Calculated properties

Crystal & Space group & Case & Theory & Remark & Result \\
\hline
thermal ALD cycle Mo(CO)₆ / purge / CH₃OH / purge for Mo on Mo(111) & - & doses: 10 Pa for 2 s then 100 Pa for 10 s, with 5 s purges & a mean-field microkinetic model on r²SCAN+rVV10//rev-vdW-DF2 (worse than guessing on published processes) & this model missed its lab check; the model has no sink for the precursor's carbon, so any that stays limits growth; saturation is unsure, as dense layers rebuild the surface; no growth of Mo, with solid C favoured; that may be false, as this functional puts deposition too far uphill; the precursor alone deposits more if its residues can form a compound & net Mo deposition per ALD cycle at 100 °C 0.00 atoms/nm²; net Mo deposition per ALD cycle at 200 °C 0.00 atoms/nm² \\
exchange reaction SnH(CH₃)₃(g) + SiH₄(g) → SnH₂(CH₃)₂(g) + SiH₃CH₃(g) & - & - & transition-state theory with Eckart tunneling on ωB97M-V//ωB97X-D3(BJ) & not checked against measurements & log10 of the ratio of reaction rate to collision rate at 100 °C in the high-pressure limit -40.3; log10 of the ratio of reaction rate to collision rate at 200 °C in the high-pressure limit -32.7; log10 of the ratio of reaction rate to collision rate at 300 °C in the high-pressure limit -27.6; log10 of the ratio of reaction rate to collision rate at 400 °C in the high-pressure limit -24.1 \\
bare (111)B face of GaAs reconstructed with 2×2 periodicity & - & reaction H2S(g) → SH* + H* (dissociative adsorption) at two atoms of one trimer (bare As and bare As), 1.66 nm² cell & HSE06-D3(BJ)//r²SCAN+rVV10 & not checked against measurements & ΔE_ads before reaction (negative if bound) -0.33 eV \\
interfacial Br in the Cu(111)/bcc-Ta(110) coincidence-lattice supercell & - & substituting on the most compressed Cu site, one solute atom per 0.78 nm², matched at 14:10 surface cells, rotated by 10.2°, Ta strained by 3.1% and -2.7% & r2SCAN & not checked against measurements; an idealized interface, with no sites tried inside the Ta & ΔE_seg (bulk Cu substitutional reference, negative = exothermic segregation) 0.05 eV \\
Y-substituted Pbca Hf₀.₅Zr₀.₅O₂ (antipolar orthorhombic), Y/(all cations) = 12.5%, compensating O vacancy site fraction = 3.12% & - & clamped to the polar phase's (111) plane at +2% biaxial strain, in its own lowest orientation, one quasi-random Hf14Zr14Y4O62 cell & PBEsol & not checked against measurements; the polar phase is strongly distorted & total energy relative to the ferroelectric orthorhombic (Pca2_1) film -7.6 meV per formula unit \\
gas-phase ligand exchange Rh(hfac)(CO)2 + BH3 → RhH(CO)2 + BH2OC(CF3)(CHC(CF3)(O)) & - & hfac: hexafluoroacetylacetonate & ωB97X-D3(BJ) & - & TS entropy at 298 K and 1 bar relative to separated reactants (singlet pathway, step 2 of 2) -151.1 J/(mol K); ZPE contribution to ΔH‡ referenced to infinitely separated reactants (singlet channel, step 2 of 2) 9.8 kJ/mol \\
tungsten monocarbide & P6̄m2, #187 & Cd diffusion via vacancies, on C's site, paired with a vacancy of C & r2SCAN & not checked against measurements; an upper bound; activation energies built on it missed their lab check & activation energy for migration within the (001) plane 3.35 eV; upper-bound activation energy for migration in three dimensions 4.98 eV; maximum saddle-point energy of the dopant-moving jumps, with the lowest dopant–vacancy pair as zero 1.74 eV \\
tetragonal (P42/nmc) Hf0.5Zr0.5O2 with La on 6.25% of the cation sites, compensating vacancies on 1.56% of the O sites and uncompensated vacancies on 1.56% of the O sites & - & stress-free, one quasi-random Hf15Zr15La2O62 cell & PBEsol & the same calculation in r2SCAN+rVV10 missed its lab check; the tetragonal cell is distorted, and is tetragonal only on average & E − E_Pca2_1 9.4 meV per formula unit \\
Pca2₁ HfO₂ with 12.5% Gd on cation sites, compensated by vacancies on 3.12% of O sites & - & (001) film at 0% biaxial strain, one quasi-random Hf28Gd4O62 cell, uniform polarization reversal with oxygen crossing the cation planes, through Pbcm & HSE06 on r²SCAN+rVV10 geometries & not checked against measurements & energy barrier to polarisation reversal, ΔEb 201.9 meV per formula unit \\
amorphous In-Zn oxide (In:Zn = 1:1) & - & Zn atom (bonded to 4 O; 3.58 Å from the defect) at an O vacancy (charge +2; the missing O was bonded to 2 In and 2 Zn; nearest metals In at 2.1 Å, In at 2.2 Å, Zn at 2.4 Å, Zn at 2.7 Å and Zn at 3.3 Å) & LAK on r²SCAN geometries & such values missed their lab check; a learned potential made the glass & ⁶⁷Zn quadrupolar coupling constant C_Q 25.0 MHz \\
OH-terminated α-quartz SiO₂(0001) with 9.7 OH nm⁻² as geminal silanols & - & surface O atom (bonded to H and Si, and to In of the adsorbate; donating an H bond to O; 0.2 Å below the adsorbate-free surface's top heavy atom) beside intact adsorbed InCl3, coverage 0.70 per nm² & r²SCAN+rVV10 & - & O–H bond length 1.01 angstrom; O–Si bond length 1.65 angstrom; distance from surface O to the bonded In atom of the adsorbate 2.21 angstrom; hydrogen-bond distance from the donated H to the O acceptor 1.59 angstrom \\
rutile germanium(IV) oxide & - & Pd-on-Ge substitution (Pd_Ge), charge -1, spin 1/2, about C2h symmetry, nucleus: Pd with 6 O at 1.97 to 2.08 Å, part of the defect and with the most spin & PBEsol on HSE06 geometries & transition-metal guests' couplings missed their lab check; the orbital term is left out, and may be large & ¹⁰⁵Pd axial hyperfine constant b (with A∥ = a + 2b) -38.4 MHz \\
amorphous Ga-Zn oxide (Ga:Zn = 1:2) & - & O atom (bonded to 4 Zn; 2.72 Å from the defect) at interstitial H (charge -1; as H on metal; nearest metals Zn at 1.7 Å, Zn at 1.8 Å, Zn at 2.7 Å, Zn at 3.0 Å and Zn at 3.3 Å) & HSE06 on r²SCAN geometries & such values missed their lab check; a learned potential made the glass; usually not the lowest form at this charge; includes a lasting rearrangement of the glass & ¹⁷O C_Q 2.57 MHz \\
hydroxylated m-ZrO₂(1̄11) at a bridging OH coverage of 4.5 nm⁻² & - & C atom (bonded to H, O and 2 C) of intact adsorbed AlMe2(OiPr), coverage 0.75 per nm² & r²SCAN ΔSCF on r²SCAN+rVV10 geometries & its lab check passed, but had no case like this; a bond of the surface opens & C 1s binding energy (referenced to the vacuum level of the adsorbate-free surface, calibrated to one measured line) 290.98 eV \\
CdTe (F-43m) with Al on 3.12% of the Cd sites (4.5×10²⁰ cm⁻³) & - & periodic array of neutral dopants, at the undoped r2SCAN+rVV10 lattice, no spin-orbit coupling & TASK on r²SCAN geometries & the same calculation in HSE06 missed its lab check & BM shift (undoped host, RBA, same electron density n) 0.989 eV; optical effective mass m*_opt from rigidly filling the undoped host's conduction band with as many electrons 0.396 mₑ; bare plasma energy for the same number of electrons in the rigid bands of the undoped host 1.25 eV \\
InAlP₂ (space group P-4m2) with 12.5% of the Al atoms replaced by Si (1.4×10²¹ cm⁻³) & - & ordered alloy, periodic array of neutral dopants, at the undoped r2SCAN lattice & r2SCAN & not checked against measurements & (EF − E_CBM)_SOC − (EF − E_CBM)_noSOC for the rigid-band pristine host with the same number of electrons 0.023 eV \\
H-covered Ge(111) & - & reaction GeH4(g) + H* → GeH3* + H2(g) (exchange with a surface group; the molecule's Ge atom gives one of its own H atoms to the leaving group, and takes the surface's) at a surface Ge atom, 1.25 nm² cell & transition-state theory on ωB97M-V//r²SCAN+rVV10 & not checked against measurements & log₁₀ of the rate of crossing the barrier from the gas, per free site, in s⁻¹, at p = 1 Torr and T = 300 °C -13.1; log₁₀ of the rate of crossing the barrier from the gas, per free site, in s⁻¹, at p = 1 Torr and T = 400 °C -10.4; log₁₀ of the rate of crossing the barrier from the gas, per free site, in s⁻¹, at p = 1 Torr and T = 500 °C -8.3 \\
alpha-aluminum(III) oxide & - & La–Cu complex (La_Al–Cuᵢ), charge 0, spin 1/2, about C1 symmetry, nucleus: Al with 6 O at 1.77 to 2.11 Å, 4.08 Å from the atom with the most spin & HSE06 & this charge is never the stable one; the isotropic part lacks core polarization & ²⁷Al principal hyperfine constant Aii (smallest in magnitude) 31.0 MHz; intermediate-magnitude principal value of the ²⁷Al hyperfine tensor 31.2 MHz; ²⁷Al principal hyperfine constant Aii (largest in magnitude) 35.8 MHz \\
gas-phase dissociation Co(vtms)(CO)2(NO) → Co(vtms)(CO)2 + NO & - & vtms: vinyltrimethylsilane & B2GP-PLYP-D3(BJ)//ωB97X-D3(BJ) & not checked against measurements; spin-contaminated & bond dissociation energy (BDE) at 0 K 1.14 eV \\
bare diamond(100), with symmetric dimers (2×1) & - & O atom (in OH; bonded to H, and to C of the surface) of reacted H2O (split into OH (on C) and H (on C)), coverage 0.99 per nm² & r²SCAN on r²SCAN+rVV10 geometries & other products may be lower & ground-state partial charge on O from Bader analysis -1.20 e; atoms-in-molecules (AIM) charge on O with the core vacancy present and its charge counted -0.76 e; Bader electrons gained by the adsorbate upon core-hole creation (overestimates the charge transfer) 0.34 \\
a-Al₂O₃ on a-InGaZn₄O₇ & - & Zn atom (bonded to 3 O at 1.92 to 2.04 Å and 1 S at 2.26 Å; bonded to the added S; 1.6 Å into the amorphous InGaZn4O7 from the interface) at an O vacancy with added S (charge 0; 0.1 Å into the amorphous Al2O3 from the interface) in a stack & PBEsol ΔSCF on HSE06 geometries & atoms' shifts narrowly missed their lab check; one small model of the interface; includes a wider rearrangement of the stack & ΔBE (Zn 2p, same atom, with defect minus without) 0.03 eV; initial-state Zn 2p binding energy shift relative to the same atom in the defect-free structure 0.32 eV; final-state relaxation contribution to the Zn 2p BE shift vs. the same atom with no defect -0.29 eV \\
one Mo atom adsorbed on two Cu monolayers grown pseudomorphically on Rh(111) & - & - & transition-state theory on r²SCAN+rVV10 with PBEsol's prefactor & not checked against measurements; the adatom is metastable, as it's lower once it enters or rearranges the surface; the program warned about an electronic state; functionals disagree on its spin; the slab's magnetism may be an artefact; the added element's arrangement is assumed; only a scale, as the barrier is under 3 kT & hopping rate per path in the easiest direction at 25 °C 4.2e+12 s⁻¹; hopping rate per path in the easiest direction at 100 °C 4.6e+12 s⁻¹ \\
F–Si(100)(2×1) with one Si–F bond per dimer atom & - & Ta atom (in C8H24N4Ta; bonded to 4 N, and to F of the surface) of reacted Ta(NMe2)5 (split into C8H24FN4Ta (with F from the slab, with no bond to the surface) and C2H6N (on Si)), coverage 0.85 per nm² & PBEsol ΔSCF on r²SCAN+rVV10 geometries & not checked against measurements; other products may be lower; less sure for a transition metal in a compound & Ta 4f7/2 core-level binding-energy shift relative to Ta with 5 N neighbours in gaseous PDMAT 0.90 eV \\
the aqueous cleavage of the B-O bond of B(OH)2-OSi(OH)3 (a cluster model of borosilicate glass) by HF2⁻ & - & 6 further explicit waters, etchant at 1 mol/L, associative path & PBE0-D3(BJ)/SMD//B3LYP-D4 & this method missed its lab check; in ωB97M-V/SMD it lies below a neighboring minimum, so is no barrier from that side & Gibbs free energy of the second transition state (H transfer) relative to the separated reactants at 25 °C 14.7 kJ/mol \\
thermal ALD of Ru on Ru(10-11) from Ru(CH2CHCHCH2)(PhEt), then O3 & - & doses: 10 Pa for 2 s then 100 Pa for 10 s, with 5 s purges, PhEt: ethylbenzene & a mean-field microkinetic model on RPBE//rev-vdW-DF2 (worse than guessing on published processes) & this model missed its lab check; the precursor already loosens a ligand as it lands; the model has no sink for the precursor's carbon, so any that stays limits growth; saturation is unsure, as dense layers rebuild the surface; no growth of Ru, with solid C favoured; that may be false, as this functional puts deposition too far uphill & net Ru deposition per ALD cycle at 100 °C 0.00 atoms/nm² \\
the reaction CCHCHCHCHC* + O* → CCHCHCHCC* + OH* on Ir(100) & - & - & harmonic transition-state theory on rev-vdW-DF2 & this method missed its lab check on barriers & log10 of the forward rate coefficient in s⁻¹ per surface site at 200 °C, for unit coverages of the reactants 0.6; log10 of the forward rate coefficient in s⁻¹ per surface site at 300 °C, for unit coverages of the reactants 3.0; log10 of the forward rate coefficient in s⁻¹ per surface site at 400 °C, for unit coverages of the reactants 4.6; lg(k_rev/s⁻¹) at 300 °C, site-normalised, unit coverages -0.1 \\
monoclinic hafnium(IV) oxide & P2₁/c, #14 & La–Nb complex (La_Hf–Nb_Hf), charge +1, spin 1/2, about C1 symmetry, nucleus: Nb with 7 O at 1.87 to 2.27 Å, part of the defect, 4.62 Å from the atom with the most spin & HSE06 & - & Voronoi atomic spin population ρ 0.000 electrons \\
Ga–O bond cleavage in GaCl₂(H₂O)-OGa(OH)₂(H₂O) (a cluster model of Ga₂O₃) by HF in aqueous solution & - & 3 further explicit waters, etchant at 1 mol/L, a path on which the metal first binds the new group & ωB97M-V/SMD//B3LYP-D4 & this method missed its lab check; the metal has fewer neighbors than in many solids, so may react far more easily than its film; the metal may hold too few waters; ωB97M-V's barriers on metals are below measured ones; forms with a further bridge, which can be much lower, were left out & electronic part (gas phase) of the Gibbs activation barrier at 25 °C 63.3 kJ/mol; continuum solvation component of the Gibbs free energy barrier at 25 °C -49.5 kJ/mol; contribution of the zero-point energy change to the free energy of activation at 25 °C 4.1 kJ/mol; ΔH_therm contribution to ΔG‡(25 °C) -2.7 kJ/mol; −TΔ‡S (25 °C) 6.7 kJ/mol \\
aqueous cleavage of the Zn-O bond of Zn(OH)(H2O)2-OZn(OH)(H2O)2 (a cluster model of an oxide of In, Ga, Zn or Sn, such as IGZO or ITO) by two HF & - & 3 further explicit waters, etchant at 1 mol/L, its parts already together, a path on which the metal first binds the new group & PBE0-D3(BJ)/SMD//B3LYP-D4 & this method missed its lab check; includes the metal's uptake of water; the metal may hold too few waters; forms with a further bridge, which can be much lower, were left out & ΔG(separated reactants → reactant complex) at 25 °C -58.9 kJ/mol; Gibbs free energy of the first transition state (Zn-F bond formation) relative to the separated reactants at 25 °C -38.8 kJ/mol; G(TS2) − ΣG(isolated reactants) for the Zn–F bond-forming step at 25 °C -38.5 kJ/mol; G_rel of intermediate 2 after coordination of a new non-water ligand to the metal and before bond cleavage (25 °C, reference: separated reactants) -65.3 kJ/mol; relative Gibbs energy of the third transition state (hydrogen transfer, 25 °C, separated reactants = 0) -54.0 kJ/mol \\
the gas-phase protolysis RhF6 + CH3CH(CH3)OH → Rh(CH3CH(CH3)O)F5 + HF & - & - & transition-state theory with Eckart tunneling on PW6B95-D3(BJ)//ωB97X-D3(BJ) & the same calculation in ωB97M-V missed its lab check on rates; in ωB97M-V at 300 °C it's limited by collisions, so only an upper bound; needs a change of spin, so may be far slower; overstated, as the saddle lies below the reactants & log10 of the high-pressure-limit rate constant (cm³ molecule⁻¹ s⁻¹) at 100 °C on the quartet surface -9.5; log10 of the high-pressure-limit rate constant (cm³ molecule⁻¹ s⁻¹) at 200 °C on the quartet surface -9.5; log10 of the high-pressure-limit rate constant (cm³ molecule⁻¹ s⁻¹) at 300 °C on the quartet surface -9.5; log10 of the high-pressure-limit rate constant (cm³ molecule⁻¹ s⁻¹) at 400 °C on the quartet surface -9.8 \\
reaction Mo(N(CH3)2)4* + H* → Mo(N(CH3)2)3* + HN(CH3)2* on Si-terminated hexagonal MoSi2(10-11) & - & - & optB88-vdW//rev-vdW-DF2 & the same calculation in rev-vdW-DF2 missed its lab check; only an estimate, as no saddle converged; further bonds break past the saddle & activation energy relative to the separately adsorbed reactants 1.02 eV \\
an extra Zn atom in amorphous Ta39Al14N47 & - & relaxed from the largest voids, mean over sites & r2SCAN & not checked against measurements; a learned potential made the glass; the glass settled further at some sites & E_sol vs. bulk Zn 1.82 eV \\